LC-ωPBE-D3(BJ)/SMD//B3LYP-D4 predicts that aqueous Al-N scission with HF as the etching species (AlCl2(H2O)-NHAl(OH)2(H2O) cluster for AlN) (with 3 extra explicit water molecules and 1 M etchant, route where the new group first attaches to the metal) (remark: this method missed its lab check; includes the metal's uptake of water; the metal may hold too few waters; forms with a further bridge, which can be much lower, were left out) has a Gibbs energy of the reactant complex relative to the separated reactants (25 °C) of -19.6 kJ/mol, a Gibbs energy of the first transition state relative to the separated reactants (Al-F forms and H transfer, 25 °C) of 15.6 kJ/mol, a Gibbs energy of the intermediate relative to the separated reactants (with the bond whole and a new group other than water on the metal, 25 °C) of -41.5 kJ/mol, a Gibbs energy of the second transition state relative to the separated reactants (Al-N breaks, 25 °C) of 22.3 kJ/mol and a Gibbs energy of the product complex relative to the separated reactants (25 °C) of -92.4 kJ/mol. binary-encounter-Bethe (BEB) theory on Hartree-Fock orbitals with an ωB97M-V threshold predicts that gaseous SiClI2 (name: chlorodiiodosilyl radical) (remark: this method missed its lab check) has a peak total electron-impact ionization cross section of 16.1 Å².